According to DFT-r2SCAN, TiPd3Au (P-1, No. 2) has a states at the Fermi level per eV per atom of its element (Ti 3d) of 1.03, a states at the Fermi level per eV per atom of its element (Pd 4d) of 0.20 and a states at the Fermi level per eV per atom of its element (Au 5d) of 0.079. According to DFT-r2SCAN, ScNiRuZn (Pmmm, No. 47) has a plasma frequency of 4.45 eV, a rms Fermi velocity of 4.95 ×10⁵ m/s, a resistivity times mean free path of 12.8 ×10⁻¹⁶ Ω m², a lowest plasma frequency of 3.72 eV, a highest plasma frequency of 4.95 eV and a resistivity times mean free path along best axis of 10.0 ×10⁻¹⁶ Ω m².